* Al3Sc (space group Pm-3m), randomly placed interstitial H atoms, 5.8 per 100 lattice sites, begun on the site that a learned potential chose: GGA-PBEsol (remark: the interstitials may not be on their most stable site) typical dNN(H–H) 3.64 angstrom, typical nearest-neighbor distance from H to Sc 1.92 angstrom, typical nearest-neighbor distance from H to Al 1.84 angstrom, typical dNN(Sc–Sc) 4.07 angstrom, typical nearest-neighbor distance from Sc to Al 2.86 angstrom, typical dNN(Al–Al) 2.83 angstrom
* acetylacetone (enol) adsorbed on α-cristobalite SiO2(101) with 4.9 F per nm², coverage 0.61 per nm², intact: RPA+rSE@PBEsol//r2SCAN+rVV10 (remark: not checked against measurements) binding energy to the surface (negative if bound) -0.52 eV
* anatase (titanium(IV) oxide), substitutional Ge on the Ti site (GeTi), charge +1, spin 1/2, about Cs symmetry, nucleus: O with 1 Ge at 1.88 Å and 2 Ti at 1.93 to 2.04 Å, 2.64 Å from the atom with the most spin, mean of 2 alike: r2SCAN on HSE06 geometries (remark: in a test radical the isotropic part was over 25% off the all-electron value) ¹⁷O Fermi contact term -10.0 MHz, anisotropic part b of the ¹⁷O hyperfine interaction (A∥ = a_iso + 2b) -9.37 MHz
* wurtzite-type GaN with lanthanum substituted on 33.3% of the cation sites, (0001) film at +1% biaxial strain, one quasi-random Ga32La16N48 cell: LDA (remark: not checked against measurements) square of the thickness-mode electromechanical coupling factor kt 5.8 %
* gaseous AlH2(C2H4), name: (ethylene)dihydridoaluminium: ωB97M-V//ωB97X-D3(BJ) (remark: not checked against measurements) adiabatic electron affinity (EA_a) 1.46 eV
* bare a-Al₂O₃, top Al atom (originally bonded to 3 O) carrying 3 Cl and 1 py (the surface has 3 H on its O atoms; py = pyridine), 1.11 nm² cell: r2SCAN+rVV10 (remark: one patch of a glass that a learned potential made) net Bader charge on the Al atom 2.52 e, total Bader charge on the ligands -2.50 e, outward shift of the Al atom 1.87 angstrom, length of the shortest bond between Al and a surface atom 1.78 angstrom, remaining surface coordination of the Al atom, ligands excluded 1
* self-trapped holes (a peroxide at charge +2) in amorphous In-Zn oxide (In:Zn = 2:1), on atoms within a few Å of an O site at the top of the valence band, originally bonded to Zn at 1.89 Å, Zn at 1.90 Å, Zn at 1.94 Å, Zn at 2.02 Å: r²SCAN (remark: a learned potential made the glass; not checked against measurements, and a related check on crystals missed; one site in one model; the holes would rather be in the valence band) Ec − ε(0/2+) 0.98 eV, ε(0/2+) − Ev -0.09 eV
* wurtzite AlN with 16.7% Mg and 16.7% Si on the cation sublattice, (0001) film at -1% biaxial strain, one quasi-random Al32Mg8Si8N48 cell: GGA-PBEsol (remark: the same calculation in HSE06 missed its lab check) calculated bandgap (counting any defect levels) 2.88 eV